Calculated properties

Within SCAN, tetragonal VCr₂Mn₃ [P4/mmm] is found to have a density of states within about 0.2 eV of the Fermi level of 1.187 states/eV per atom.
tetragonal LaCdGa₂Al₄ [P4/mmm] was studied in DFT-PBEsol, where its density of states within about 0.2 eV of the Fermi level equals 0.354 states/eV per atom, its shear modulus (Hill average) equals 36.89 GPa, its Young's modulus (Hill average) equals 94.53 GPa, its elastic constant C11 equals 101.9 GPa, its elastic constant C12 equals 50.82 GPa and its elastic constant C13 equals 53.11 GPa.
Within DFT-r2SCAN, orthorhombic Rh₅Al₃ [Cmmm] is found to have a density of states within about 0.2 eV of the Fermi level of 0.534 states/eV per atom.
Within DFT-PBEsol, monoclinic Mn₃Fe₄Co [P2/m] (under 10 GPa) is found to have a density of states within about 0.2 eV of the Fermi level of 1.460 states/eV per atom, a spin polarisation near the Fermi level of 27.59 % and a largest spin moment on one atom of 2.087 μB.
Zr3IrCoNiAl3 [P-6] (+1.2% biaxial strain in the (0001) plane) was studied in MS0, where its density of states within about 0.2 eV of the Fermi level equals 0.498 states/eV per atom.
Within r2SCAN+SOC, tetragonal VFe₆Ir [P4/mmm] (remark: doubtful) is found to have a density of states within about 0.2 eV of the Fermi level of 0.446 states/eV per atom, a largest spin moment on one atom of 2.773 μB and a largest orbital moment on one atom, in size of 0.068 μB.
hexagonal CaCuPH [P6₃mc] was studied in DFT-PBEsol, where its density of states within about 0.2 eV of the Fermi level equals 0.414 states/eV per atom.
hexagonal Rh₃Ir [P6₃/mmc] was studied in r2SCAN-L, where its density of states within about 0.2 eV of the Fermi level equals 1.537 states/eV per atom.
Within DFT-r2SCAN, La3Te2S2 [C2/m] is found to have a density of states within about 0.2 eV of the Fermi level of 0.315 states/eV per atom.
YPdGeSi [Cmcm] was studied in MS0, where its density of states within about 0.2 eV of the Fermi level equals 0.286 states/eV per atom.
Au2Pb [Fm-3m] was studied in WC, where its density of states within about 0.2 eV of the Fermi level equals 0.429 states/eV per atom and its mean Fermi velocity equals 9.047 10⁵ m/s.
tetragonal V₃B₂ [P4/mbm] (biaxially strained by +0.8% in the (001) plane) was studied in DFT-PBEsol, where its density of states within about 0.2 eV of the Fermi level equals 0.393 states/eV per atom, its energy relative to the unstrained cell equals 2.112 meV/atom and its mean in-plane stress, positive in tension equals 4.444 GPa.
Within DFT-r2SCAN, tetragonal YTaGe [P4/nmm] (remark: doubtful: the average over energy may be far from the value at the Fermi level itself, and can even change the other way) is found to have a density of states within about 0.2 eV of the Fermi level of 0.930 states/eV per atom.
Within r2SCAN-L, tetragonal FeIr₄In₃ [P4/mmm] is found to have a density of states within about 0.2 eV of the Fermi level of 0.416 states/eV per atom, a spin polarisation near the Fermi level of -25.13 % and a largest spin moment on one atom of 3.248 μB.
hexagonal Co₃N was studied in MS1, where its density of states within about 0.2 eV of the Fermi level equals 0.564 states/eV per atom, its spin polarisation near the Fermi level equals -13.46 % and its largest spin moment on one atom equals 1.130 μB.
tetragonal Nb₇Mo [I4/mmm] was studied in DFT-r2SCAN, where its density of states within about 0.2 eV of the Fermi level equals 1.265 states/eV per atom, its shear modulus (Hill average) equals 15.29 GPa, its Young's modulus (Hill average) equals 44.65 GPa, its elastic constant C11 equals 204.8 GPa, its elastic constant C12 equals 203.2 GPa and its elastic constant C13 equals 143.6 GPa.